Relaxed structures from a DFT study of interstitial O near the interface of Al2O3 on cation-terminated In0.5Ga0.5As(001)

They can include metastable forms and reference structures, such as a clean host or a free molecule. Learned potentials proposed many of the starting structures, and made any amorphous part.

A periodic cell (Al58As48Ga28H2In28O99, charge -1, net moment 1 μB), relaxed in r2SCAN:
263
Lattice="11.849 0 0 0 11.7451 0 0.4268 0.5867 31.418" pbc="T T T"
In 0.498 0.161 0.06
Ga 9.178 3.144 0.087
O 8.098 10.785 0.062
Ga 2.761 3.37 0.205
In 11.349 6.769 0.299
In 6.253 0.117 0.439
Ga 9.288 9.557 0.817
Ga 2.965 9.222 0.866
As 4.531 4.875 1.441
As 10.352 4.744 1.646
As 7.896 7.657 1.557
As 7.729 1.873 1.691
As 1.797 1.74 1.803
As 1.595 7.512 1.824
As 4.527 10.675 1.98
As 10.741 10.978 2.026
In 6.004 3.386 3.043
In 0.165 3.29 3.098
Ga 3.214 6.157 3.151
Ga 8.998 6.181 3.182
In 6.174 9.007 3.196
Ga 9.093 0.48 3.292
Ga 3.122 0.422 3.364
In 0.204 9.166 3.354
As 1.798 4.712 4.621
As 7.724 10.618 4.643
As 4.563 1.888 4.699
As 10.417 1.954 4.739
As 7.616 4.747 4.659
As 10.39 7.644 4.695
As 4.449 7.691 4.685
As 1.803 10.636 4.798
In 6.122 0.336 6.126
Ga 3.129 3.287 6.143
In 0.203 6.199 6.11
In 6.052 6.221 6.141
Ga 9.045 9.149 6.136
In 0.129 0.383 6.157
Ga 9.008 3.346 6.171
Ga 3.143 9.156 6.209
As 1.757 1.828 7.629
As 7.682 1.82 7.636
As 4.47 4.748 7.634
As 10.413 4.776 7.624
As 1.755 7.675 7.64
As 7.66 7.697 7.617
As 4.513 10.637 7.641
As 10.393 10.62 7.617
Ga 3.109 0.343 9.082
Ga 9.034 0.334 9.089
In 0.131 3.272 9.097
In 6.064 3.275 9.097
Ga 3.106 6.199 9.089
Ga 9.038 6.234 9.071
In 6.067 9.142 9.115
In 11.971 9.135 9.083
As 1.714 10.617 10.542
As 4.46 1.808 10.568
As 10.396 1.785 10.58
As 1.715 4.767 10.563
As 7.674 4.764 10.55
As 4.471 7.638 10.573
As 10.391 7.659 10.582
As 7.672 10.608 10.574
In 6.088 0.358 12.026
Ga 3.071 3.286 11.994
Ga 9.029 3.289 12.007
Ga 3.044 9.097 11.963
Ga 9.003 9.104 12.03
In 11.976 0.304 12.069
In 6.087 6.197 12.072
In 11.977 6.196 12.085
As 4.43 10.557 13.357
As 1.692 1.871 13.484
As 7.665 1.869 13.492
As 4.448 4.71 13.491
As 10.351 10.54 13.506
As 10.392 4.696 13.553
As 7.688 7.643 13.579
As 1.701 7.701 13.553
Ga 3.1 0.314 14.745
Ga 9.012 0.339 14.891
Ga 3.076 6.167 14.934
In 6.007 9.177 14.898
In 5.993 3.237 15.011
In 11.953 3.255 15.106
Ga 9.044 6.117 15.069
In 11.829 9.031 15.073
As 1.634 10.742 16.21
As 4.518 1.511 16.332
As 7.48 10.805 16.305
As 4.514 7.604 16.388
As 10.387 1.621 16.5
As 7.67 4.581 16.53
As 1.788 4.75 16.489
As 10.402 7.475 16.692
Ga 2.907 9.085 17.418
Ga 8.766 9.143 17.497
Ga 3.069 2.934 17.621
In 6.423 6.466 17.801
In 0.425 0.499 18.024
Ga 8.89 2.849 18.01
O 1.529 8.036 18.154
In 6.091 0.416 18.282
In 0.519 6.207 18.326
O 7.389 8.188 18.387
O 1.622 2.143 18.575
O 7.869 1.515 18.918
O 4.334 3.353 18.938
H 9.647 3.735 19.034
O 2.82 10.043 19.102
O 8.754 10.191 19.12
O 3.343 6.032 19.521
O 4.335 0.714 19.587
Al 1.362 9.014 19.596
O 5.735 10.266 19.672
O 0.729 4.624 19.768
Al 4.567 4.858 19.79
O 6.054 5.855 19.788
Al 7.232 9.315 19.763
O 11.506 9.339 19.843
O 11.674 11.767 19.955
Al 1.155 2.956 20.07
Al 10.202 10.649 20.132
Al 4.053 10.803 20.154
O 11.788 6.952 20.47
Al 4.387 2.26 20.564
Al 8.033 1.478 20.74
O 11.472 2.501 20.817
O 6.29 2.209 20.879
Al 3.09 6.82 21.013
O 2.257 8.328 20.959
O 9.592 0.488 21.114
O 2.607 2.925 21.084
O 7.197 8.215 21.188
Al 0.459 5.507 21.256
Al 11.009 8.336 21.339
O 4.759 4.026 21.368
Al 6.197 6.721 21.368
O 9.589 9.535 21.404
O 8.582 3.094 21.5
Al 11.434 0.846 21.649
O 3.204 10.613 21.811
Al 6.717 3.686 21.903
O 7.353 11.912 21.885
Al 10.309 3.275 21.953
O 2.122 5.654 22.001
O 4.549 6.925 21.989
O 4.322 1.196 22.146
O 10.966 4.899 22.243
O 6.928 5.433 22.35
O 1.262 0.909 22.38
Al 3.065 4.066 22.442
O 9.898 7.379 22.464
Al 8.497 8.541 22.491
O 0.327 9.038 22.534
Al 2.145 9.248 22.49
Al 6.001 1.076 22.59
Al 8.981 11.472 22.798
Al 2.893 12.114 22.797
O 10.861 11.418 23.033
O 11.032 2.278 23.24
O 6.524 2.683 23.344
Al 10.274 6.022 23.499
O 1.6 3.721 23.605
O 2.867 8.079 23.639
O 4.154 4.727 23.7
O 8.542 9.945 23.664
Al 1.06 2.022 23.812
Al 3.789 6.535 23.821
O 7.6 7.662 23.811
Al 11.781 10.194 23.849
O 8.832 1.163 23.915
Al 7.261 5.968 24.046
O 1.765 10.301 24.091
O 8.944 5.143 24.219
O 2.81 1.276 24.337
O 6.179 12.18 24.34
O 11.741 6.336 24.457
Al 7.328 1.758 24.59
Al 1.176 5.083 24.733
O 5.271 6.787 24.731
Al 10.322 1.611 24.881
Al 2.372 8.945 25.112
Al 8.15 8.91 25.093
O 12.1 1.343 25.227
Al 5.034 4.611 25.247
O 6.797 4.755 25.244
O 2.619 5.922 25.255
O 6.322 9.51 25.343
O 10.992 9.518 25.265
O 9.442 7.52 25.556
Al 8.555 4.102 25.688
Al 11.372 7.74 25.74
O 10.254 3.303 25.754
Al 6.066 11.188 25.813
Al 3.689 1.415 25.877
Al 5.353 8.147 25.887
O 4.633 2.976 25.951
O 7.833 2.489 26.058
O 1.216 8.274 26.228
O 3.691 8.733 26.229
O 9.736 12.175 26.211
O 1.039 4.255 26.297
O 4.557 11.742 26.488
O 8.529 9.667 26.692
Al 10.238 10.441 26.778
Al 0.712 0.938 26.861
O 4.513 5.308 26.907
Al 2.597 5.065 27.044
O 2.374 1.408 27.1
Al 11.428 3.611 27.081
O 11.105 6.537 27.081
Al 9.341 6.624 27.078
O 6.511 7.457 27.066
O 8.744 4.977 27.241
O 12.014 11.094 27.188
O 6.938 12.005 27.163
Al 8.471 1.194 27.313
Al 2.533 8.06 27.623
Al 4.86 3.59 27.732
O 11.55 2.015 27.853
O 1.861 6.406 28.003
Al 7.565 8.815 28.034
Al 5.571 6.293 28.11
O 3.102 3.737 28.191
O 10.679 9.348 28.284
Al 5.423 11.972 28.349
O 4.914 1.996 28.434
O 6.282 4.547 28.44
O 8.748 7.429 28.45
O 4.102 7.52 28.399
O 5.948 9.724 28.38
O 8.855 2.555 28.504
Al 12.047 6.177 28.501
Al 3.089 1.858 28.725
Al 8.029 4.103 28.672
O 11.759 4.442 28.673
O 9.275 11.944 28.712
O 1.852 9.451 28.757
Al 12.045 10.313 28.774
O 3.7 11.812 29.107
Al 10.525 1.395 29.21
Al 5.134 8.542 29.398
O 8.29 9.464 29.567
O 6.131 7.094 29.688
O 11.295 7.083 29.747
Al 9.795 8.341 29.657
Al 2.957 10.424 29.762
Al 8.128 11.151 29.774
O 11.692 11.776 29.789
O 6.557 11.988 29.827
O 1.752 2.08 29.896
Al 0.69 3.505 29.997
O 8.358 4.571 30.366
O 10.931 2.659 30.559
O 4.142 9.351 30.575
H 4.227 3.304 30.656
O 1.564 4.618 31.019
O 10.775 9.179 31.047
In 7.176 6.215 31.233
O 8.944 7.323 31.26
O 2.156 10.813 31.276

A periodic cell (Al58As48Ga28H2In28O99), relaxed in r2SCAN:
263
Lattice="11.849 0 0 0 11.7451 0 0.4268 0.5867 31.418" pbc="T T T"
In 0.445 0.081 0.021
Ga 9.111 3.136 0.09
O 7.939 10.584 0.137
Ga 2.632 3.224 0.275
In 11.399 6.663 0.281
In 6.179 0.055 0.467
Ga 8.67 8.986 0.729
Ga 2.926 9.179 0.851
As 4.31 4.685 1.526
As 10.281 4.723 1.644
As 7.65 1.853 1.659
As 7.317 7.269 1.73
As 1.549 7.498 1.832
As 1.633 1.603 1.864
As 4.443 10.642 1.999
As 10.699 10.939 2.088
O 9.662 9.461 2.184
In 0.079 3.257 3.134
In 5.925 3.298 3.099
Ga 3.109 6.109 3.191
Ga 8.895 6.094 3.211
Ga 9.047 0.521 3.283
In 6.018 8.984 3.296
Ga 3.04 0.358 3.417
In 0.204 9.146 3.422
As 7.695 10.567 4.588
As 4.493 1.81 4.737
As 1.719 4.662 4.652
As 7.556 4.652 4.699
As 4.36 7.608 4.745
As 10.326 7.597 4.655
As 10.351 1.935 4.787
As 1.789 10.584 4.891
In 6.094 0.247 6.123
In 0.105 6.156 6.123
Ga 8.998 9.097 6.115
In 11.924 0.343 6.185
Ga 3.073 3.238 6.173
Ga 8.945 3.291 6.239
In 6.013 6.157 6.176
Ga 3.104 9.092 6.294
As 1.707 1.785 7.65
As 7.62 7.659 7.616
As 10.336 10.566 7.613
As 7.619 1.747 7.655
As 4.419 4.695 7.652
As 10.359 4.729 7.659
As 1.682 7.611 7.659
As 4.493 10.585 7.675
Ga 3.077 0.303 9.098
Ga 8.994 0.281 9.104
In 6.021 3.225 9.115
In 11.944 3.235 9.125
Ga 3.057 6.153 9.106
Ga 8.996 6.205 9.089
In 6.047 9.095 9.145
In 11.923 9.102 9.097
As 1.68 10.58 10.543
As 10.359 1.739 10.584
As 4.424 1.766 10.583
As 1.681 4.728 10.581
As 7.637 4.726 10.551
As 4.435 7.593 10.576
As 10.355 7.624 10.594
As 7.646 10.566 10.594
In 6.066 0.327 12.038
Ga 3.045 3.253 12.006
Ga 9.002 3.257 12.009
Ga 3.019 9.064 11.965
Ga 8.982 9.071 12.047
In 11.952 0.273 12.076
In 6.06 6.163 12.079
In 11.95 6.17 12.098
As 4.407 10.525 13.355
As 1.667 1.842 13.486
As 7.646 1.841 13.494
As 4.427 4.677 13.494
As 10.333 10.511 13.511
As 10.37 4.662 13.551
As 7.665 7.61 13.581
As 1.682 7.675 13.554
Ga 3.085 0.292 14.741
Ga 9.004 0.32 14.891
Ga 3.065 6.146 14.931
In 5.996 9.158 14.896
In 5.981 3.215 15.012
In 11.942 3.236 15.109
Ga 9.028 6.088 15.065
In 11.82 9.012 15.074
As 1.624 10.724 16.203
As 4.509 1.486 16.325
As 7.472 10.787 16.299
As 4.509 7.583 16.38
As 10.38 1.602 16.5
As 7.658 4.561 16.527
As 1.782 4.733 16.483
As 10.39 7.455 16.682
Ga 2.911 9.074 17.402
Ga 8.768 9.134 17.489
Ga 3.081 2.927 17.613
In 6.428 6.461 17.787
In 0.438 0.496 18.015
Ga 8.89 2.842 18.003
O 1.536 8.022 18.14
In 6.096 0.411 18.271
In 0.506 6.205 18.3
O 7.391 8.182 18.381
O 1.633 2.139 18.569
O 7.866 1.512 18.916
O 4.352 3.344 18.928
H 9.653 3.729 19.022
O 2.826 10.041 19.082
O 8.763 10.185 19.114
O 3.385 6.033 19.497
O 4.349 0.714 19.587
Al 1.37 9.004 19.578
O 5.744 10.264 19.663
O 0.748 4.637 19.754
Al 4.598 4.852 19.771
O 6.088 5.845 19.78
Al 7.239 9.315 19.751
O 11.516 9.347 19.821
O 11.686 11.773 19.948
Al 1.174 2.968 20.055
Al 10.214 10.656 20.116
Al 4.061 10.801 20.134
O 11.813 6.97 20.46
Al 4.397 2.259 20.559
Al 8.04 1.485 20.735
O 11.49 2.513 20.803
O 6.299 2.212 20.887
O 2.289 8.329 20.934
Al 3.123 6.823 20.984
O 9.604 0.504 21.104
O 2.624 2.938 21.072
Al 0.486 5.523 21.24
O 7.222 8.223 21.184
Al 6.226 6.725 21.348
Al 11.03 8.351 21.323
O 4.779 4.035 21.359
O 9.617 9.557 21.405
O 8.592 3.107 21.49
Al 11.453 0.858 21.623
O 3.224 10.623 21.791
Al 10.322 3.294 21.926
Al 6.735 3.699 21.896
O 7.371 11.931 21.902
O 2.152 5.668 21.982
O 4.577 6.935 21.973
O 4.33 1.209 22.157
O 10.985 4.916 22.222
O 6.952 5.448 22.348
O 1.28 0.928 22.372
Al 3.097 4.083 22.419
O 9.922 7.4 22.456
Al 8.522 8.562 22.483
O 0.365 9.057 22.506
Al 2.185 9.253 22.457
Al 6.011 1.095 22.59
Al 9.007 11.495 22.79
Al 2.903 12.111 22.803
O 10.89 11.448 23.022
O 11.04 2.318 23.229
O 6.543 2.703 23.346
Al 10.299 6.035 23.477
O 1.634 3.747 23.591
O 2.907 8.097 23.62
O 4.188 4.745 23.685
O 8.574 9.971 23.66
Al 1.073 2.06 23.778
Al 3.836 6.556 23.791
O 7.632 7.692 23.818
Al 11.831 10.224 23.803
O 8.859 1.174 23.93
Al 7.281 5.997 24.039
O 1.815 10.33 24.058
O 8.968 5.181 24.228
O 2.824 1.282 24.346
O 6.193 0.46 24.359
O 11.777 6.357 24.427
Al 7.352 1.777 24.586
Al 1.21 5.106 24.713
O 5.318 6.81 24.71
Al 10.34 1.672 24.876
Al 8.196 8.938 25.082
Al 2.423 8.976 25.083
O 12.118 1.451 25.218
Al 5.064 4.618 25.226
O 6.821 4.776 25.237
O 2.658 5.937 25.238
O 11.04 9.544 25.216
O 6.375 9.54 25.377
O 9.495 7.558 25.541
Al 8.558 4.133 25.69
Al 11.424 7.761 25.693
O 10.259 3.351 25.762
Al 6.096 11.22 25.834
Al 3.716 1.44 25.872
Al 5.417 8.154 25.876
O 4.654 3 25.954
O 7.848 2.512 26.057
O 1.265 8.304 26.2
O 3.749 8.745 26.2
O 9.77 12.232 26.246
O 1.063 4.292 26.293
O 4.591 11.781 26.526
O 8.606 9.694 26.682
Al 10.304 10.497 26.673
Al 0.763 1.038 26.825
O 4.556 5.336 26.885
Al 2.645 5.088 27.008
Al 9.395 6.634 27.037
O 11.16 6.551 27.042
O 12.119 11.162 27.031
O 2.419 1.471 27.114
Al 11.442 3.657 27.071
O 6.587 7.462 27.065
O 8.744 5.024 27.242
O 6.964 12.035 27.193
Al 8.479 1.255 27.341
Al 2.618 8.079 27.579
Al 4.881 3.637 27.724
O 11.57 2.06 27.849
O 1.941 6.434 27.966
Al 7.637 8.829 28.018
Al 5.615 6.313 28.102
O 3.131 3.79 28.202
O 10.835 9.436 28.177
Al 12.132 6.192 28.441
O 4.18 7.542 28.387
O 8.873 7.454 28.441
O 6.06 9.693 28.434
Al 5.443 12.076 28.354
O 4.941 2.067 28.461
O 8.84 2.639 28.517
O 6.289 4.59 28.46
Al 12.227 10.4 28.587
Al 8.035 4.188 28.699
O 11.77 4.481 28.674
O 1.974 9.509 28.667
Al 3.106 1.928 28.751
O 9.253 12.026 28.789
O 3.738 11.876 29.136
Al 10.557 1.411 29.198
Al 5.201 8.538 29.422
Al 10.011 8.452 29.418
O 8.439 9.486 29.517
O 6.189 7.079 29.726
O 11.47 7.188 29.666
Al 3.038 10.449 29.747
O 11.749 11.753 29.679
Al 8.111 11.155 29.788
O 6.551 12.01 29.837
O 1.73 2.1 29.898
Al 0.648 3.51 30.006
O 8.315 4.707 30.418
O 10.893 2.664 30.548
O 4.187 9.355 30.577
H 4.123 3.158 30.747
O 1.494 4.595 31.077
O 10.412 8.791 31.138
O 2.144 10.763 31.226
In 6.829 6.061 31.398

A periodic cell (Al58As48Ga28H2In28O99), relaxed in r2SCAN:
263
Lattice="11.849 0 0 0 11.7451 0 0.4268 0.5867 31.418" pbc="T T T"
In 0.614 0.174 0.046
Ga 9.118 3.091 0.07
In 11.806 6.059 0.244
O 7.812 10.429 0.203
Ga 2.731 3.495 0.42
In 6.1 11.732 0.488
Ga 8.546 8.799 0.765
Ga 2.904 9.105 0.86
O 10.26 9.305 1.086
As 4.336 5.038 1.483
As 7.566 1.836 1.587
As 10.192 4.651 1.715
As 10.704 10.881 1.834
As 1.689 1.744 1.861
As 1.51 7.451 1.872
As 7.161 7.282 2.003
As 4.348 10.629 2.029
In 5.803 3.409 2.945
Ga 8.92 0.325 3.108
In 11.824 3.166 3.204
Ga 3.011 6.019 3.247
Ga 8.847 6.078 3.295
In 0.092 9.148 3.336
Ga 2.99 0.398 3.428
In 5.809 9.013 3.46
As 7.604 10.529 4.616
As 10.235 1.721 4.699
As 4.475 1.861 4.689
As 1.597 4.613 4.707
As 7.492 4.569 4.683
As 10.28 7.605 4.665
As 4.224 7.528 4.838
As 1.718 10.549 4.831
In 6.014 0.278 6.116
Ga 8.936 9.071 6.14
In 11.873 0.276 6.175
Ga 3.015 3.209 6.17
Ga 8.886 3.172 6.171
In 5.973 6.102 6.175
In 11.89 6.143 6.152
Ga 3.007 9.077 6.307
As 1.65 1.74 7.634
As 10.278 4.661 7.609
As 7.565 7.616 7.617
As 10.285 10.53 7.631
As 7.57 1.709 7.668
As 4.365 4.66 7.658
As 1.608 7.596 7.69
As 4.424 10.575 7.655
Ga 8.948 0.247 9.114
Ga 3.021 0.277 9.096
In 5.972 3.2 9.118
In 11.893 3.212 9.094
Ga 3.011 6.13 9.106
Ga 8.942 6.144 9.072
In 5.988 9.08 9.121
In 11.859 9.074 9.132
As 4.378 1.734 10.582
As 10.322 1.718 10.577
As 1.634 4.695 10.569
As 7.59 4.694 10.558
As 4.395 7.574 10.57
As 10.298 7.568 10.592
As 7.596 10.528 10.592
As 1.636 10.555 10.553
In 6.03 0.303 12.034
Ga 3.007 3.231 11.998
Ga 8.971 3.232 12.007
Ga 2.985 9.044 11.965
Ga 8.94 9.034 12.042
In 11.917 0.261 12.077
In 6.023 6.15 12.076
In 11.918 6.142 12.093
As 4.378 10.504 13.357
As 1.64 1.824 13.488
As 7.616 1.817 13.489
As 4.395 4.656 13.486
As 1.653 7.649 13.549
As 10.3 10.484 13.499
As 10.342 4.637 13.551
As 7.635 7.585 13.586
Ga 3.065 0.278 14.741
Ga 8.985 0.3 14.882
Ga 3.043 6.128 14.928
In 5.977 9.148 14.893
In 5.958 3.2 15.005
In 11.924 3.224 15.11
Ga 9.009 6.067 15.065
In 11.8 8.998 15.065
As 1.607 10.707 16.201
As 4.496 1.469 16.326
As 7.46 10.772 16.298
As 4.497 7.565 16.372
As 10.367 1.583 16.493
As 7.639 4.543 16.524
As 1.769 4.716 16.487
As 10.382 7.437 16.679
Ga 2.912 9.066 17.393
Ga 8.769 9.123 17.479
Ga 3.082 2.919 17.619
In 6.423 6.457 17.779
In 0.44 0.497 18.005
Ga 8.887 2.832 17.995
O 1.545 8.012 18.143
In 6.102 0.406 18.27
In 0.509 6.2 18.304
O 7.389 8.175 18.374
O 1.637 2.133 18.579
O 7.871 1.504 18.921
O 4.358 3.338 18.931
H 9.658 3.718 19.01
O 2.846 10.035 19.075
O 8.778 10.176 19.104
O 3.394 6.026 19.497
O 4.364 0.713 19.596
Al 1.392 9 19.576
Al 7.251 9.31 19.742
O 5.759 10.263 19.667
O 0.759 4.634 19.764
Al 4.609 4.846 19.771
O 6.097 5.84 19.774
O 11.545 9.352 19.827
O 11.698 11.777 19.941
Al 1.186 2.966 20.066
Al 10.229 10.652 20.107
Al 4.075 10.798 20.134
O 11.836 6.972 20.466
Al 4.412 2.258 20.567
Al 8.056 1.487 20.739
O 11.508 2.513 20.827
O 6.316 2.217 20.892
O 2.309 8.331 20.937
Al 3.138 6.821 20.98
O 9.619 0.501 21.102
O 2.638 2.938 21.081
Al 0.505 5.525 21.247
O 7.241 8.22 21.176
Al 6.242 6.724 21.338
Al 11.058 8.356 21.327
O 4.793 4.035 21.362
O 9.639 9.55 21.39
O 8.616 3.106 21.499
Al 11.477 0.849 21.614
O 3.241 10.63 21.79
Al 6.758 3.7 21.899
O 7.393 11.943 21.919
Al 10.344 3.298 21.953
O 2.172 5.672 21.991
O 4.594 6.937 21.966
O 4.348 1.214 22.171
O 11.013 4.923 22.24
O 6.972 5.452 22.34
O 1.298 0.931 22.386
Al 3.118 4.083 22.426
O 9.949 7.405 22.458
Al 8.545 8.562 22.468
O 0.391 9.06 22.522
Al 2.21 9.257 22.457
Al 6.029 1.102 22.603
Al 9.034 11.505 22.79
Al 2.922 12.112 22.82
O 10.917 11.448 23.009
O 11.059 2.335 23.265
O 6.575 2.707 23.351
Al 10.329 6.053 23.491
O 1.658 3.75 23.608
O 2.939 8.111 23.623
O 8.608 9.973 23.64
O 4.21 4.752 23.687
Al 1.085 2.064 23.79
Al 3.857 6.562 23.779
O 7.652 7.701 23.81
Al 11.866 10.243 23.808
O 8.896 1.156 23.959
Al 7.305 6.003 24.026
O 1.853 10.346 24.059
O 8.994 5.184 24.216
O 6.213 0.473 24.375
O 2.849 1.29 24.363
O 11.808 6.369 24.447
Al 7.386 1.779 24.589
Al 1.237 5.112 24.723
O 5.343 6.821 24.691
Al 10.365 1.685 24.911
Al 2.466 8.992 25.087
Al 8.232 8.955 25.058
O 12.143 1.435 25.235
Al 5.089 4.647 25.23
O 6.847 4.792 25.231
O 2.685 5.95 25.24
O 11.087 9.579 25.239
O 6.413 9.568 25.373
O 9.545 7.573 25.489
Al 8.588 4.141 25.675
Al 11.474 7.794 25.687
O 10.298 3.366 25.782
Al 5.455 8.171 25.843
Al 3.746 1.47 25.885
Al 6.131 11.244 25.859
O 7.888 2.526 26.047
O 4.68 3.032 25.966
O 1.31 8.332 26.206
O 3.795 8.754 26.206
O 9.808 0.51 26.308
O 1.08 4.327 26.315
O 4.629 11.819 26.554
O 8.659 9.704 26.653
Al 10.346 10.515 26.705
Al 0.797 1.053 26.846
O 4.591 5.378 26.887
Al 2.677 5.126 27.011
Al 9.413 6.67 26.988
O 6.614 7.499 27.036
O 2.45 1.5 27.133
Al 11.465 3.692 27.1
O 11.178 6.656 27.084
O 12.14 11.178 27.082
O 8.79 5.059 27.199
O 7.013 12.057 27.215
Al 8.515 1.296 27.385
Al 2.682 8.108 27.596
Al 4.922 3.685 27.733
O 11.623 2.096 27.88
O 1.976 6.475 27.974
Al 7.634 8.893 27.969
Al 5.667 6.358 28.111
O 3.165 3.834 28.2
O 10.87 9.448 28.267
O 6.338 4.648 28.449
O 8.852 7.456 28.397
O 4.231 7.55 28.43
O 6.05 9.744 28.402
Al 5.474 12.113 28.367
O 4.978 2.114 28.476
O 8.815 2.691 28.501
Al 12.164 6.29 28.463
Al 0.438 10.398 28.629
Al 8.077 4.242 28.659
O 11.789 4.565 28.691
O 2.048 9.538 28.671
Al 3.144 1.991 28.761
O 9.306 12.102 28.898
O 3.763 11.936 29.173
Al 10.692 1.381 29.251
Al 9.974 8.395 29.42
Al 5.249 8.581 29.434
O 8.48 9.569 29.407
O 6.313 7.178 29.704
O 11.868 11.771 29.721
O 11.615 7.309 29.763
Al 3.093 10.488 29.769
Al 8.139 11.19 29.836
O 6.572 12.031 29.847
O 1.774 2.203 29.912
Al 0.676 3.583 30.008
O 8.549 4.814 30.31
O 10.959 2.692 30.552
O 4.236 9.387 30.597
H 4.035 3.364 30.756
In 7.79 6.667 31.046
O 1.464 4.775 31.071
O 9.497 7.928 31.079
O 2.177 10.764 31.24
